Calculated properties

cubic C7V8 in No. 212, Ge as a dilute alloying solute
functional: r2SCAN
heat of solution of Ge on C's site: 4.35 eV
heat of solution of Ge on C's site at saturation: 4.35 eV
change of volume by one atom of Ge on C's site: 13.1 Å³

orthorhombic C2HfNb2 in No. 71, Ge as a dilute alloying solute
functional: r2SCAN
heat of solution of Ge on C's site: 2.38 eV
heat of solution of Ge on C's site at saturation: 3.77 eV
change of volume by one atom of Ge on C's site: 14.2 Å³